| Formula | Symmetry | Theory | Remark | Result |
|---|---|---|---|---|
| FeIr3 | I4/mmm, no. 139 | DFT (r2SCAN) | - | size of the spin polarisation at Fermi level 1 % |
| GeNbO | P-42_1m, no. 113 | DFT (r2SCAN) | the magnetic order is undecided | size of the spin polarisation at Fermi level 27 %; lead of parallel spins over the best other order 1 meV per magnetic atom |